{"formula": "In₂GaAlP₄", "sg": "#82", "case": "neutral indium-on-aluminum antisite, simulation box of 32 atoms", "xc": "PBE0@PBE", "calculated maximum gap around the Fermi energy [eV]": 2.829, "calculated energy gap between occupied and unoccupied states [eV]": 2.829, "lab value": "undoped Al0.25Ga0.25In0.5P (alloy, F-43m): band gap = 2.25 eV (disordered alloy, at direct-indirect crossover composition)"}